With DFT (PBEsol), we obtain for the solute Ag on the (111) surface of Ni (Fm-3m) (unreconstructed, with the A step (close-packed, with a square microfacet), on the vicinal (557) surface with terraces 12.0 Å wide, one Ag per 7.3 Å of step, with Ag as an adatom on the terrace, in an hcp hollow) a local magnetic moment on Ag of 0.0 μB. With r2SCAN meta-GGA, we obtain for Ag solute atom at an Ti lattice site near the I2 SF on (0001) of hexagonal Ti (#194) (remark: this method probably overstates the magnetism) a magnetic moment of the silver atom on the lattice site closest to the fault of 0.01 μB.